DFT results

MgZn5S2Se4 (Cm), -0.5% uniaxial strain along [001] | r2SCAN | longest Se–neighbour distance in the first coordination sphere 2.558 Å | average transverse strain 0.127 %
AgGaSn (Fmmm), on the lattice of CuGaSn | r2SCAN | average nearest-neighbor distance ⟨d_NN⟩ 2.673 Å | average distance from the Ag site to its 10 nearest neighbors 2.742 Å
PtIr2Cu3 (P-6m2) | optB88-vdW | electronic density of states near the Fermi level (within about 0.2 eV) 1.092 states/eV per atom
ordered Cd0.5Zn0.5In2O4 (R3m) | PBEsol | c33 204.7 GPa | c44 36.01 GPa | Poisson's ratio (Voigt–Reuss–Hill average) 0.364 | longitudinal sound speed in the polycrystalline material 5.465 km s⁻¹ | polycrystalline transverse sound velocity 2.530 km s⁻¹ | θ_D from the mean sound velocity 358.8 K